[HSE06 hybrid DFT] LaY2B6 (R-3m): computed band gap = 0.00 eV